compound & system & method & remark & NQCC C_Q for ¹⁷O [MHz] & electric-field-gradient (EFG) asymmetry η \\
\hline
a-InGaZnO$_4$ (cooling rate 270 K/ps) & O atom (bonded to 3 In and 1 Ga; 2.86 Å from the defect) at an O vacancy (charge 0; the missing O was bonded to 1 In and 2 Zn; nearest metals Zn at 1.4 Å, In at 1.7 Å, Zn at 1.8 Å, In at 3.2 Å and Zn at 3.5 Å) & r2SCAN & such values missed their lab check; a learned potential made the glass; the structure isn't a minimum in HSE06 & -1.33 & 0.27 \\